Computed values

Na2ZrGeO5 [#14] by r2SCAN meta-GGA -> shortest Ge–O bond length 1.74 angstrom, shortest Zr–O bond length 2.01 angstrom, shortest Na–O bond length 2.34 angstrom
KAg2InF6 [P21/c] by r2SCAN meta-GGA -> shortest In–F bond length 2.06 angstrom, shortest Ag–F bond length 2.36 angstrom, shortest K–F bond length 2.50 angstrom
KTl2VCl6 [#148] by r2SCAN+U+rVV10 -> shortest V–Cl bond length 2.39 angstrom, shortest K–Cl bond length 3.01 angstrom, shortest Tl–Cl bond length 3.21 angstrom
CrMnP [#189] by r2SCAN meta-GGA -> shortest Mn–P bond length 2.35 angstrom, shortest Cr–P bond length 2.46 angstrom
C9H11ClN4 [#2] by r2SCAN+rVV10 -> shortest C–H bond length 1.09 angstrom, shortest C–N bond length 1.16 angstrom, closest C–C contact distance 1.41 angstrom, shortest C–Cl bond length 1.73 angstrom
CaMg4Ga2 [#65] by r2SCAN meta-GGA -> closest Ga–Ga contact distance 2.44 angstrom, shortest Mg–Ga bond length 2.75 angstrom, shortest Ca–Ga bond length 3.38 angstrom
Y3Mg3AgZn2 [#189] by r2SCAN meta-GGA -> shortest Mg–Ag bond length 2.80 angstrom, shortest Mg–Zn bond length 2.91 angstrom, shortest Y–Zn bond length 3.08 angstrom
Ca8P5Cl [#82] by r2SCAN meta-GGA -> shortest Ca–P bond length 2.82 angstrom, shortest Ca–Cl bond length 2.98 angstrom
V2Mo3Cr4 [#164] by r2SCAN meta-GGA -> shortest V–Cr bond length 2.55 angstrom, shortest Mo–Cr bond length 2.58 angstrom
K2CuNbS4 [#70] by r2SCAN+rVV10 -> shortest Nb–S bond length 2.29 angstrom, shortest Cu–S bond length 2.30 angstrom, shortest K–S bond length 3.37 angstrom
Ba4AuSe3 [#221] by r2SCAN+rVV10 -> shortest Ba–Au bond length 3.31 angstrom, shortest Ba–Se bond length 3.31 angstrom
LaPd2F11 [#140] by r2SCAN meta-GGA -> shortest Pd–F bond length 1.84 angstrom, shortest La–F bond length 2.43 angstrom
CaCo2CP [#63] by r2SCAN meta-GGA -> shortest Co–C bond length 1.72 angstrom, shortest Co–P bond length 2.26 angstrom, shortest Ca–C bond length 2.52 angstrom
GdMgCuAs2 [#156] by r2SCAN meta-GGA -> shortest Cu–As bond length 2.51 angstrom, shortest Mg–As bond length 2.55 angstrom, shortest Gd–As bond length 2.89 angstrom
FeNiIr2 [#12] by r2SCAN meta-GGA -> shortest Ni–Ir bond length 2.58 angstrom, shortest Fe–Ir bond length 2.59 angstrom
Ba2Pd5B4 [#12] by r2SCAN meta-GGA -> closest B–B contact distance 1.65 angstrom, shortest Pd–B bond length 2.18 angstrom, shortest Ba–B bond length 3.19 angstrom
BaMg2AgGe [#107] by r2SCAN meta-GGA -> shortest Ag–Ge bond length 2.76 angstrom, shortest Mg–Ge bond length 2.78 angstrom, shortest Ba–Ge bond length 3.51 angstrom
Sr2Cu3AgP4 [#115] by r2SCAN meta-GGA -> shortest Cu–P bond length 2.38 angstrom, shortest Ag–P bond length 2.55 angstrom, shortest Sr–P bond length 3.18 angstrom
Ba3U2VS9 [#164] by r2SCAN+rVV10 -> shortest V–S bond length 2.42 angstrom, shortest U–S bond length 2.53 angstrom, shortest Ba–S bond length 3.55 angstrom
Bi2NiScO6 [#7] by r2SCAN+U -> shortest Ni–O bond length 2.07 angstrom, shortest Sc–O bond length 2.09 angstrom, shortest Bi–O bond length 2.17 angstrom
CoMnTeO6 [#102] by r2SCAN+U -> shortest Mn–O bond length 1.91 angstrom, shortest Te–O bond length 1.93 angstrom, shortest Co–O bond length 2.02 angstrom
Nb2CoAl3 [P63/mmc] by r2SCAN meta-GGA -> shortest Co–Al bond length 2.45 angstrom, closest Nb–Nb contact distance 2.82 angstrom
Ca2Au2InAl3 [#8] by r2SCAN meta-GGA -> shortest Au–Al bond length 2.61 angstrom, shortest Au–In bond length 2.82 angstrom, shortest Ca–Au bond length 2.94 angstrom
NaCuGaF6 [#163] by r2SCAN meta-GGA -> shortest Ga–F bond length 1.90 angstrom, shortest Cu–F bond length 2.03 angstrom, shortest Na–F bond length 2.32 angstrom
CaMn2Sb2 [#164] by r2SCAN+rVV10 -> shortest Mn–Sb bond length 2.71 angstrom, shortest Ca–Sb bond length 3.20 angstrom
Mg3ZrRh3 [#65] by r2SCAN meta-GGA -> shortest Zr–Rh bond length 2.64 angstrom, shortest Mg–Rh bond length 2.69 angstrom
TiCoSn [Pnma] by r2SCAN meta-GGA -> shortest Ti–Co bond length 2.52 angstrom, shortest Co–Sn bond length 2.57 angstrom
Mg4CuIn3 [#123] by r2SCAN meta-GGA -> shortest Mg–Cu bond length 2.72 angstrom, shortest Mg–In bond length 3.15 angstrom
Mg3(TeO3)2Cl2 [#12] by r2SCAN+rVV10 -> shortest Te–O bond length 1.85 angstrom, shortest Mg–O bond length 1.99 angstrom, shortest Mg–Cl bond length 2.47 angstrom
SrAlPuO6 [#163] by r2SCAN+U -> shortest Al–O bond length 1.92 angstrom, shortest Pu–O bond length 2.00 angstrom, shortest Sr–O bond length 2.52 angstrom
Sc10As3P3 [P-62m] by r2SCAN meta-GGA -> shortest Sc–P bond length 2.63 angstrom, shortest Sc–As bond length 2.66 angstrom, closest Sc–Sc contact distance 2.76 angstrom
Ba2LaFe3O9 [#164] by r2SCAN+U -> shortest Fe–O bond length 1.93 angstrom, shortest La–O bond length 2.69 angstrom, shortest Ba–O bond length 2.79 angstrom